First-principles data

Within HSE06 on r²SCAN geometries, an O atom (bonded to 2 In and 1 Zn; 2.85 Å from the defect) at interstitial H (charge +1; as a hydroxyl; nearest metals Zn at 2.6 Å, Zn at 2.6 Å, Zn at 2.7 Å, In at 2.9 Å and Ga at 3.1 Å) in amorphous InGaZnO4 quenched at 270 K/ps (remark: such values missed their lab check; a learned potential made the glass) is found to have a C_Q(¹⁷O) of 4.74 MHz.